Simulation summary

formula, symmetry, functional, remark, result
NaNi(SO4)F·2H2O, P21/m, r2SCAN+U, -, phonon cut-off frequency ν_max 3637 cm-1; zone-center wavenumber ν_LO of the highest longitudinal mode 3637 cm-1; mean phonon frequency 794 cm-1; Debye temperature Θ_D based on the mean phonon frequency ⟨ω⟩ 1523 K; largest phonon DOS gap 1733 cm-1; phonon zero-point energy E_ZP 147.6 meV per atom
MoF5, C2/m, r2SCAN+U+rVV10, -, phonon cut-off frequency ν_max 786 cm-1; zone-center wavenumber ν_LO of the highest longitudinal mode 786 cm-1; mean phonon frequency 309 cm-1; Debye temperature Θ_D based on the mean phonon frequency ⟨ω⟩ 593 K; largest phonon DOS gap 184 cm-1; phonon zero-point energy E_ZP 57.5 meV per atom
Ag2(NH3)4SO4, P-421c, r2SCAN+rVV10, -, "phonon cut-off frequency ν_max 3462 cm-1; mean phonon frequency 1133 cm-1; Debye temperature Θ_D based on the mean phonon frequency ⟨ω⟩ 2173 K; largest phonon DOS gap 1584 cm-1; phonon zero-point energy E_ZP 210.6 meV per atom; constant-volume specific heat (Cv, 298 K) 0.693 J g⁻¹ K⁻¹"
Ca2Fe2O5, Pnma, r2SCAN+U, -, "phonon cut-off frequency ν_max 737 cm-1; mean phonon frequency 327 cm-1; Debye temperature Θ_D based on the mean phonon frequency ⟨ω⟩ 628 K; largest phonon DOS gap 0 cm-1; phonon zero-point energy E_ZP 60.9 meV per atom; constant-volume specific heat (Cv, 298 K) 0.659 J g⁻¹ K⁻¹"
Ba3Au3O, C2/m, r²SCAN, -, phonon cut-off frequency ν_max 355 cm-1
ZrMoGe, Pnma, r²SCAN, -, "phonon cut-off frequency ν_max 297 cm-1; mean phonon frequency 191 cm-1; Debye temperature Θ_D based on the mean phonon frequency ⟨ω⟩ 366 K; largest phonon DOS gap 0 cm-1; phonon zero-point energy E_ZP 35.5 meV per atom; constant-volume specific heat (Cv, 298 K) 0.267 J g⁻¹ K⁻¹"
Ca2LuRuO6, P21/c, r²SCAN, -, "phonon cut-off frequency ν_max 743 cm-1; mean phonon frequency 327 cm-1; Debye temperature Θ_D based on the mean phonon frequency ⟨ω⟩ 628 K; largest phonon DOS gap 98 cm-1; phonon zero-point energy E_ZP 60.9 meV per atom; constant-volume specific heat (Cv, 298 K) 0.439 J g⁻¹ K⁻¹"
BaCr(PO4)2, C2/m, r2SCAN+U, "may be too low, without LO-TO splitting", phonon cut-off frequency ν_max 1157 cm-1
Mg2(SeO3)F2, Pnma, r²SCAN, -, "phonon cut-off frequency ν_max 870 cm-1; mean phonon frequency 363 cm-1; Debye temperature Θ_D based on the mean phonon frequency ⟨ω⟩ 697 K; largest phonon DOS gap 117 cm-1; phonon zero-point energy E_ZP 67.6 meV per atom; constant-volume specific heat (Cv, 298 K) 0.714 J g⁻¹ K⁻¹"
NiAs2O6, P-31m, r2SCAN+U, -, phonon cut-off frequency ν_max 788 cm-1; zone-center wavenumber ν_LO of the highest longitudinal mode 764 cm-1; mean phonon frequency 450 cm-1; Debye temperature Θ_D based on the mean phonon frequency ⟨ω⟩ 863 K; largest phonon DOS gap 0 cm-1; phonon zero-point energy E_ZP 83.7 meV per atom
Ho2OSeF2, P63/m, r²SCAN, -, "phonon cut-off frequency ν_max 555 cm-1; mean phonon frequency 242 cm-1; Debye temperature Θ_D based on the mean phonon frequency ⟨ω⟩ 465 K; largest phonon DOS gap 10 cm-1; phonon zero-point energy E_ZP 45.0 meV per atom; constant-volume specific heat (Cv, 298 K) 0.283 J g⁻¹ K⁻¹"
CuNb2O6, C2, r²SCAN, -, phonon cut-off frequency ν_max 877 cm-1; zone-center wavenumber ν_LO of the highest longitudinal mode 877 cm-1; mean phonon frequency 360 cm-1; Debye temperature Θ_D based on the mean phonon frequency ⟨ω⟩ 690 K; largest phonon DOS gap 32 cm-1; phonon zero-point energy E_ZP 66.9 meV per atom
ordered Hg0.2Cd0.8S, R3m, r2SCAN+rVV10, -, "phonon cut-off frequency ν_max 300 cm-1; mean phonon frequency 169 cm-1; Debye temperature Θ_D based on the mean phonon frequency ⟨ω⟩ 324 K; largest phonon DOS gap 52 cm-1; phonon zero-point energy E_ZP 31.4 meV per atom; constant-volume specific heat (Cv, 298 K) 0.286 J g⁻¹ K⁻¹"
Zr3In, Pm-3m, r²SCAN, -, "phonon cut-off frequency ν_max 194 cm-1; mean phonon frequency 137 cm-1; Debye temperature Θ_D based on the mean phonon frequency ⟨ω⟩ 262 K; largest phonon DOS gap 0 cm-1; phonon zero-point energy E_ZP 25.4 meV per atom; constant-volume specific heat (Cv, 298 K) 0.247 J g⁻¹ K⁻¹"
PrZr2F11, Ibam, r²SCAN, -, phonon cut-off frequency ν_max 649 cm-1; zone-center wavenumber ν_LO of the highest longitudinal mode 648 cm-1; mean phonon frequency 272 cm-1; Debye temperature Θ_D based on the mean phonon frequency ⟨ω⟩ 521 K; largest phonon DOS gap 73 cm-1; phonon zero-point energy E_ZP 50.5 meV per atom
MgCuP, Pnma, r²SCAN, -, phonon cut-off frequency ν_max 359 cm-1; zone-center wavenumber ν_LO of the highest longitudinal mode 359 cm-1; mean phonon frequency 204 cm-1; Debye temperature Θ_D based on the mean phonon frequency ⟨ω⟩ 391 K; largest phonon DOS gap 0 cm-1; phonon zero-point energy E_ZP 37.9 meV per atom
filled skutterudite ThRu4P12, -, r²SCAN, "may be too low, without LO-TO splitting", phonon cut-off frequency ν_max 480 cm-1
LiSbF6, R-3, r²SCAN, -, phonon cut-off frequency ν_max 700 cm-1; zone-center wavenumber ν_LO of the highest longitudinal mode 700 cm-1; mean phonon frequency 314 cm-1; Debye temperature Θ_D based on the mean phonon frequency ⟨ω⟩ 602 K; largest phonon DOS gap 156 cm-1; phonon zero-point energy E_ZP 58.3 meV per atom
CeVO3, P21/c, r2SCAN+U, -, "phonon cut-off frequency ν_max 677 cm-1; mean phonon frequency 327 cm-1; Debye temperature Θ_D based on the mean phonon frequency ⟨ω⟩ 627 K; largest phonon DOS gap 86 cm-1; phonon zero-point energy E_ZP 60.8 meV per atom; constant-volume specific heat (Cv, 298 K) 0.415 J g⁻¹ K⁻¹"
CsTmZnSe3, Cmcm, r2SCAN+rVV10, -, phonon cut-off frequency ν_max 249 cm-1; zone-center wavenumber ν_LO of the highest longitudinal mode 249 cm-1; mean phonon frequency 122 cm-1; Debye temperature Θ_D based on the mean phonon frequency ⟨ω⟩ 233 K; largest phonon DOS gap 14 cm-1; phonon zero-point energy E_ZP 22.6 meV per atom
NiTeF2, R-3m, r2SCAN+U+rVV10, "has imaginary modes; may be too low, without LO-TO splitting", phonon cut-off frequency ν_max 456 cm-1
InGa2N3, Cc, r²SCAN, -, phonon cut-off frequency ν_max 699 cm-1; zone-center wavenumber ν_LO of the highest longitudinal mode 699 cm-1; mean phonon frequency 389 cm-1; Debye temperature Θ_D based on the mean phonon frequency ⟨ω⟩ 746 K; largest phonon DOS gap 191 cm-1; phonon zero-point energy E_ZP 72.3 meV per atom
ScNi2Si3, I4/mmm, r²SCAN, -, "phonon cut-off frequency ν_max 468 cm-1; mean phonon frequency 261 cm-1; Debye temperature Θ_D based on the mean phonon frequency ⟨ω⟩ 500 K; largest phonon DOS gap 14 cm-1; phonon zero-point energy E_ZP 48.5 meV per atom; constant-volume specific heat (Cv, 298 K) 0.525 J g⁻¹ K⁻¹"
K2SmP2S7, C2, r2SCAN+rVV10, -, phonon cut-off frequency ν_max 648 cm-1; zone-center wavenumber ν_LO of the highest longitudinal mode 648 cm-1; mean phonon frequency 233 cm-1; Debye temperature Θ_D based on the mean phonon frequency ⟨ω⟩ 447 K; largest phonon DOS gap 100 cm-1; phonon zero-point energy E_ZP 43.3 meV per atom